Computed values

According to r²SCAN with HSE06 band edges, the F(O) defect in monoclinic BaV2TeO8 in P21/c (site 4e at 0.37 0.54 0.95) (remark: further charges may be stable) has a classical activation energy for non-radiative capture of a hole by the defect with charge 0 of 0.29 eV.